DFT results

Within vdW-DF-cx, MoVS4 in P-6m2, No. 187 (at 1 GPa) is found to have a magnetic moment of 0.12 μB/atom.
CaNi4O8 in R-3m was studied in DFT-PBEsol, where its heat of formation equals -1.22 eV per atom.
W2Mo5 in C2/m, No. 12 was studied in DFT-PBEsol, where its D(E) averaged from about 0.2 eV below to about 0.2 eV above EF equals 0.569 states/eV per atom.
CoNiSi4 in P4/mmm, No. 123 (+1% isotropic strain within the (001) plane) was studied in DFT-PBEsol, where its average volume per atom equals 12.8 Å3/atom.
Within DFT-PBEsol, ordered ZnSe0.75Te0.25 in Cm, No. 8 is found to have a harmonic mean of the directional hole effective masses of 0.206 m_e.
SiS2 in P63/mmc, No. 194 was studied in PBE+D3(BJ), where its D_calc equals 2.921 g/cm^3, its average distance from each atom to its closest neighbor equals 2.356 angstrom, its lattice parameter a equals 3.210 angstrom, its lattice parameter c equals 11.74 angstrom and its minimum nearest-neighbour distance for Si equals 2.356 angstrom. When SiS2 (orthorhombic, Ibam) is measured, the density is 2.02 g/cm³.
Within CHGNet 0.3.0 (machine-learned potential), Zr2Nb3C2N3 in R3m, No. 160 (at 6 GPa) is found to have an average volume per atom of 11.5 Å3/atom.
Within PET-MAD-S 1.6 (machine-learned potential), Ag5CdSn2 in Pmm2, No. 25 is found to have a compression modulus of 74 GPa.
InAl2Sb2As in P3m1, No. 156 was studied in revPBE+D3(BJ), where its heat of formation equals -0.08 eV per atom.
Within DFT-r2SCAN, delta′-NbN in P63/mmc, No. 194 (+2% isotropic strain within the (0001) plane) is found to have a relative change in the (0001) interplanar spacing of -0.980 %.
Within DFT-PBEsol, GeVCSn in P3m1 (on the lattice of GeSiCSn) is found to have a D(E) averaged from about 0.2 eV below to about 0.2 eV above EF of 0.697 states/eV per atom, a spin polarization near the Fermi level of 31.66 % and a maximum spin magnetic moment on a single atom of 0.675 μB.
In2GaP3 in I-4m2, No. 119 (-2% isotropic strain within the (001) plane) was studied in SevenNet-0 (machine-learned potential), where its average volume per atom equals 23.9 Å3/atom.